According to r²SCAN+rVV10, a surface Si atom (bonded to 3 O, and to F of the adsorbate; 1.8 Å below the adsorbate-free surface's top heavy atom) beside reacted XeF2 (split into FHOXe (with OH from the slab, with no bond to the surface) and F (on Si)) on low-cristobalite SiO2 (101) facet terminated by single silanols at 4.9/nm² (coverage = 0.61/nm2) (remark: other products may be lower) has a minimum Si–O bond length of 1.60 Å, a distance from Si to its farthest bonded O neighbor of 1.61 Å and a Si–F(ads) bond length of 1.58 Å.
According to LAK on r²SCAN geometries, an O atom (bonded to 2 In and 2 Zn; 3.59 Å from the defect) at an O vacancy holding one H (charge -1; as H on metal; the missing O was bonded to 1 In, 1 Ga and 1 Zn; nearest metals Zn at 1.6 Å, In at 2.0 Å, Ga at 2.5 Å, Zn at 3.1 Å and Zn at 3.5 Å) in amorphous InGaZnO4 (cooled at 270 K/ps) (remark: such values missed their lab check; a learned potential made the glass; it may ionize in a larger cell; metals trap two of the electrons, and in HSE06 such forms are almost never as stable as charge +1; includes a lasting rearrangement of the glass) has a C_Q(¹⁷O) of 1.30 MHz.
At the r²SCAN+rVV10 level, pseudomorphic osmium on aluminum (111) (θ = 1 ML) shows an electronic work function (EWF) of 5.36 eV, a shortest distance between the first layer and substrate Al atoms of 2.51 Å, an unsigned Hirshfeld spin moment per atom in the outermost layer of 0.00 μ_B and a top-layer d-band center, εd − EF of -1.16 eV.
According to r²SCAN molecular dynamics, the recoil ejection of SiCl from the surface of Cl-substituted H:Si(100)-(2×1) (3.4 Cl/nm² replacing H, originally one H per dimer atom) (one run with SiCl recoiling as a unit at an initial 10.13 eV along the outward normal, bound to the surface by 3 Si–Si bonds, its Si starting 1.96 Å below the uppermost atom, 1.18 nm² supercell at 0 K) has a max. displacement in the slab as the SiCl group gets clear of 1.05 Å.
At the rev-vdW-DF2 with spin-orbit coupling level, a nanosheet of InSe with 3 quadruple layers arranged as AbbA BccB CaaC (anions in capital letters, lowest plane first, gate-doped equally from both sides, carrier distribution at 300 K, atoms not allowed to move) (remark: not checked against measurements; rough if the carriers fill a light pocket) shows a μ − E_VBM at an areal hole density of 3×10¹³ cm⁻² of 9 meV, a μ − E_VBM at an areal hole density of 1×10¹³ cm⁻² of 45 meV, a μ − E_VBM at an areal hole density of 0.3×10¹³ cm⁻² of 78 meV, an EF − EC at n = 0.3×10¹³ cm⁻² of 68 meV, an EF − EC at n = 1×10¹³ cm⁻² of 147 meV and an EF − EC at n = 3×10¹³ cm⁻² of 409 meV.
At the r2SCAN level, an O atom (bonded to 1 Ga and 2 Zn; 3.72 Å from the defect) at interstitial H (charge -1; as H on metal; nearest metals Zn at 1.7 Å, Zn at 1.8 Å, Zn at 2.6 Å, Zn at 3.3 Å and Zn at 3.3 Å) in Ga-Zn-O in the amorphous phase (Ga:Zn at. ratio 1:5) (remark: not checked against measurements; a learned potential made the glass; usually not the lowest form at this charge; without the cell's charged background, about 0.2 eV higher per unit of positive charge; with the core hole its sign may differ) shows an initial-state O 1s core-level binding energy shift relative to the O average in the defect-free film of -0.20 eV and a defect-induced initial-state shift in the O 1s binding energy of the same atom of -0.02 eV.
At the PBE0-D3(BJ)//ωB97X-D3(BJ) level, the gas-phase dissociation MnMe(CO)4 → MnMe(CO)3 + CO (remark: not checked against measurements; a ground state's spin is unsure) shows a ΔE_diss(0 K) of 1.48 eV.
According to ωB97M-V//ωB97X-D3(BJ), dissociative electron ionisation of isolated Sn(SiH3) (products: Sn⁺, SiH3, 2 e⁻) (remark: not checked against measurements) has a thermodynamic threshold energy at 0 K of 9.22 eV.